Calculated properties

According to MACE-MPA-0 (machine-learned potential), Zr$_{3}$CN$_{2}$ [Immm] (under +3.6% shear between [001] and [010]) has an E$_{strain}$ of 7.521 meV per atom and a shearing stress (τ) of 5.338 GPa.
According to PBE+D3(BJ), 4H-SnS$_{2}$ (+1.6% biaxial strain parallel to (0001)) has a static k value of 15.8. Measurements on unstrained SnS2 (P-3m1) find a static permittivity of 17.8 (in the basal plane, infrared reflectivity).
At the r²SCAN level, ordered GaP$_{0.5}$As$_{0.5}$ [P-4m2] shows a lowest optical-branch frequency at the BZ center (negative for an imaginary mode) of 75.30 cm-1, a direction-averaged optical dielectric constant of 10.36 and a directionally averaged long-wavelength refractive index of 3.218.
At the PBEsol level, MgHg$_{7}$S$_{6}$Se$_{2}$ [P3m1] shows a V/N of 26.0 Å³/atom.
At the PBE level, CuH2AsO4 [Pna21] (-0.5% uniaxial strain along [010]) (remark: doubtful: the gap is so narrow that the bands may be inverted) shows an effective mass of electrons of 0.53 m0.
According to PBEsol, BiScO$_{3}$ [P4mm] (P = 5 GPa) has a relative enthalpy ΔH vs. the R3c polymorph of 108.7 meV per atom.
According to r²SCAN, a sheet of VReS4 (-2% biaxial strain in its plane) has a valence band maximum below the vacuum level of 5.83 eV.
At the PET-OMAD-S (machine-learned potential) level, B$_{4}$PAs$_{2}$Sb [Pmm2] shows a V/N of 14.0 Å³/atom.
According to rSCAN, Ge2ScSbTe5 [Cm] has a direction-averaged hole mass m$_{h}$ (harmonic mean) of 0.189 m0.
At the MACE-MPA-0 (machine-learned potential) level, Sr$_{2}$AgO$_{6}$I [Fm-3m] shows a lowest optical-branch frequency at the BZ center (negative for an imaginary mode) of -165.8 cm-1.
At the PET-MAD-S 1.6 (machine-learned potential) level, Au6CdZrSe6 [R3] shows a V/N of 25.4 Å³/atom.
According to PBEsol, ordered Ge$_{0.1}$Si$_{0.9}$ [Cm] (-1% axial strain in the [010] direction) has a direction-averaged hole mass m$_{h}$ (harmonic mean) of 0.209 m0, an E$_{strain}$ of 0.979 meV per atom and an applied uniaxial stress (σ > 0 for tension) of -1.563 GPa.